the Ni atom at the Cu/Ta₂N coincidence interface with Cu(111) parallel to Ta-terminated trigonal Ta₂N(0001) (one solute atom per 0.72 nm², matched at 13:9 surface cells, rotated by 13.9°, Ta2N strained by -1.2% and -1.2%) was studied in RPBE (remark: not checked against measurements; an idealized interface, with no sites tried inside the Ta2N), where its energy change on moving the solute from a substitutional site in bulk Cu to the most stable segregation site equals -0.23 eV.
Within r2SCAN-D4/SMD//B3LYP-D4, the reaction of the F⁻ anion with Hf(OH)₃–OHf(OH)₃ (model compound for HfO₂) that cleaves the Hf–O linkage in water (6 further explicit waters, etchant at 1 mol/L, a path on which the metal first binds the new group) (remark: this method missed its lab check; includes the metal's uptake of water; the metal may hold too few waters; forms with a further bridge, which can be much lower, were left out) is found to have a Gibbs free energy of association of the separated reactants into the reactant complex at 25 °C of -115.9 kJ/mol, a first transition-state free energy referenced to the reactants at infinite separation (hafnium–fluorine bond formation, 25 °C) of -86.7 kJ/mol, a G_rel of the intermediate after coordination of a new non-water ligand to the metal and before bond cleavage (25 °C, reference: separated reactants) of -140.5 kJ/mol, a ΔG of TS2 vs. separated reactants (Hf–O cleavage, 25 °C) of -97.5 kJ/mol and a ΔG(separated reactants → product complex) at 25 °C of -132.3 kJ/mol.
A Be–Si defect pair (Be_Ga–Si_Ga) in beta-Ga₂O₃ (charge 0, on the Ga site with 4 O at 1.84 to 1.87 Å) was studied in r²SCAN (remark: such values missed their lab check, which had only other elements), where its initial-state chemical shift of the gallium 2p binding energy for one atom 2.8 Å from the centre of the defect, referenced to the perfect lattice equals 0.08 eV, its initial-state chemical shift of the gallium 2p binding energy for one atom 2.9 Å from the centre of the defect, referenced to the perfect lattice equals 0.14 eV, its initial-state chemical shift of the gallium 2p binding energy for one atom 3.5 Å from the centre of the defect, referenced to the perfect lattice equals -0.11 eV, its Ga 2p core-electron binding energy shift ΔCEBE referenced to defect-free bulk (initial-state model, mean of 2 atoms at a distance of 4.1 Å from the defect centre) equals -0.09 eV, its Ga 2p core-electron binding energy shift ΔCEBE referenced to defect-free bulk (initial-state model, mean of 2 atoms at a distance of 4.2 Å from the defect centre) equals 0.22 eV and its initial-state chemical shift of the gallium 2p binding energy for one atom 4.4 Å from the centre of the defect, referenced to the perfect lattice equals -0.16 eV.
The recoil ejection of ZrBr2 from the surface of originally bare monoclinic ZrO₂(1̄11) on which O has been replaced by 2 Br at 5.3 per nm² (kick along the outward normal to the group ZrBr2 as a whole, which has 2 Zr-O and 2 Zr-Br bonds to the surface and whose Zr lies 1.93 Å below the highest atom, 1.33 nm² cell at 0 K) was studied in PBEsol on r2SCAN geometries (remark: not checked against measurements), where its energy required to fully detach neutral ZrBr₂ without re-optimisation of either fragment equals 11.05 eV.
Within harmonic transition-state theory on r2SCAN+rVV10//rev-vdW-DF2, Al(CH₃)₃I* dissociation into Al(CH₃)₂I* and CH₃* on Mo(111) (remark: the same calculation in rev-vdW-DF2 missed its lab check on barriers; only an estimate, as no saddle converged; further bonds break past the saddle) is found to have a log10 of the rate constant of the forward reaction in s⁻¹ at 200 °C of 12.3, a log10 of the rate constant of the forward reaction in s⁻¹ at 300 °C of 12.3, a log10 of the rate constant of the forward reaction in s⁻¹ at 400 °C of 12.3 and a log10 of the site-normalized backward rate constant in s⁻¹ at unit coverages, 300 °C of -3.2.
Within PBEsol on rescaled r2SCAN geometries, the bound B–vacancy pair, with the vacancy on the N site, in tantalum nitride (Ta₄N₅) in I4/m (the lowest of the inequivalent N sites, B next to 5 Ta, including the vacancy's formation, B taken from B2H6 with release of H2, removed N referred to the pure element) (remark: not checked against measurements) is found to have a solution energy without ZPE correction of 2.61 eV and an energy of dissolution (r2SCAN ZPVE included) of 2.31 eV.
Within PBEsol ΔSCF on r2SCAN+rVV10 geometries, a C atom (bonded to H, 2 C and Pt) of intact adsorbed Pt(MeCp)Me3 on bare Ru(0001) slab (coverage 0.99 per nm²) (remark: its lab check passed, but had no case like this; partly dissociated, with a bond stretched by over 18%; at best metastable, as a reacted form is lower) is found to have a C 1s BE (vs. EF, one-point calibration to experiment) of 284.00 eV.
Si on Hf's site near the interface of HfO2 on Si(001) (2.4 Å into the amorphous HfO2 from interface 2, the lower (001) face of Si against HfO2, at a site bonded to 7 O) was studied in HSE (remark: one site in one model), where its total spin magnetic moment (q = 0) equals 0.00 μB, its shortest bond distance from the Si atom, to a neighbouring O, charge state 0 equals 1.637 Å and its atomic charge of Si in the intrinsic atomic orbital basis, charge state 0 equals 1.72 e.
One HCl molecule in a-TiSi₂O₆ (at one cell's lowest site, centred 2.75 Å from the nearest atom of the undisturbed glass, closest contact H to O 1.65 Å) was studied in r2SCAN+rVV10 (remark: not checked against measurements; a learned potential made the glass; bonds of the glass change; for the intact gas, which may also react with the glass), where its incorporation energy relative to the isolated gas species (negative if bound) equals -0.53 eV and its change in zero-point energy on dissolution equals 0.06 eV.
Within LAK on r2SCAN geometries, a Ga atom (bonded to 4 O at 1.86 to 1.89 Å) in a-InGaO (In:Ga = 2:1) (defect-free, quenched sample 7) (remark: such values missed their lab check; a learned potential made the glass) is found to have a NQCC C_Q for Ga-71 of -15.5 MHz.
the product complex for the gas-phase ligand-exchange reaction MoCl₄ + GeH₄ → MoHCl₃ + GeH₃Cl (triplet) was studied in r2SCAN-D4//ωB97X-D3(BJ) (remark: not checked against measurements), where its relative enthalpy at 298 K (vs. separated reactants) equals 32.4 kJ/mol.
The etch step (*C)2(*CF)CF + F(g) → (*C)(*CF)CF2 + *C• (F• breaking the C-C back bond) on diamond(100)-(2×1):F, one F on each dimer atom (1.01 nm² cell) was studied in rev-vdW-DF2//r2SCAN+rVV10 (remark: r2SCAN+rVV10 missed its lab check on barriers; semilocal DFT tends to lower or remove radicals' barriers), where its intrinsic barrier from the adsorbed state equals 2.48 eV, its apparent activation barrier relative to the separated reactants equals 2.37 eV and its energy barrier for the back reaction equals 0.82 eV.